Simulation summary

Crystal & Space group & Case & Method & Remark & Result \\
\hline
wurtzite cadmium sulfide(10-10) slab & - & 14.6 Å thin film & PBE+D3(BJ) & doubtful: it includes the strain energy of another functional's geometry & surface energy 0.49 J/m2 \\
Cd2InGa3O8 & R-3m & Cd_Ga^{0} defect, supercell of 28 atoms & DFT-PBE & doubtful & M_tot per cell 0.124 μB; maximum site-projected spin moment 0.022 μB \\
Ge5Si3 & P3m1 & neutral Ge vacancy (site 5 of 5), 32-atom cell & DFT-r2SCAN & - & computed energy gap between occupied and unoccupied states 0.000 eV \\
SnGe5Si2 & P3m1 & Ge_Si^{0} defect (site 1 of 2), supercell of 32 atoms & DFT-PBEsol & - & average outward breathing displacement of the defect's nearest neighbours 0.036 Å; largest host-atom relaxation distance 0.037 Å \\
Cu4OS & P-43m & - & LDA+U & - & computed Eg 1.60 eV \\
Nb2TiMoS8 & Pm & - & PET-MAD-S 1.6 (machine-learned potential) & - & B0 76 GPa \\
Ta2Nb2CN3 & P3m1 & Bi_Nb defect (next to 6 N), dopant: Bi, 25% & DFT-PBE & - & lattice parameter along the a axis 3.028 Å; c lattice constant 11.97 Å; mean dopant-site bond length (CN = 6) 2.774 Å; per-atom volume change ΔV/V0 7.172 % \\
Ag2S (silver sulfide) & P43212 & (100) surface, 4.5 Å thin film & r2SCAN+SOC & - & IP 5.09 eV \\